crystal & space group & theory & hole mass (harmonic mean over directions) [m_e] \\
\hline
ordered Sn$_{0.75}$Ge$_{0.25}$O$_2$ & Cmmm, No. 65 & GGA-PBE & 1.519 \\